First-principles data

When SnPbGe3Si3 (Pm) (+2% biaxial strain in the (001) plane) is calculated with r²SCAN (remark: without LO-TO splitting), the top zone-centre optical mode is 378 cm⁻¹.